{"formula": "SnSi5", "sg": "I-4m2", "xc": "GFN1-xTB (tight binding)", "V/N [A^3/atom]": 23}
{"formula": "Pb4SSe2Te", "sg": "R3m", "xc": "DFT-PBE", "remark": "doubtful", "harmonic mean of the directional hole effective masses [m₀]": 0.140}
{"formula": "ZrSSe", "case": "sheet", "xc": "DFT-PBEsol", "computed VBM–CBM gap [eV]": 0.6}
{"formula": "ordered Ge0.25Si0.75", "sg": "Fmm2", "case": "-1% biaxial strain parallel to (100)", "xc": "DFT (LDA)", "strain energy [meV atom⁻¹]": 2.348, "mean in-plane stress (negative in compression) [GPa]": -1.781}
{"formula": "Sr2ZrSnO6", "sg": "P4/mmm", "xc": "mBJ", "computed VBM–CBM gap [eV]": 4.9}
{"formula": "Fe3HgC", "sg": "Pm-3m", "xc": "PET-OMat-S (machine-learned potential)", "V/N [A^3/atom]": 12}
{"formula": "BST 50/50 (BaSrTi2O6)", "sg": "P4/mmm", "case": "-1.5% biaxial strain parallel to (110)", "xc": "MACE-MPA-0+D3(BJ) (machine-learned potential)", "V/N [A^3/atom]": 12}
{"formula": "MoWO6", "sg": "P4mm", "case": "-1.5% uniaxial strain along [100]", "xc": "HSE06@PBE", "computed direct band gap [eV]": 1.805}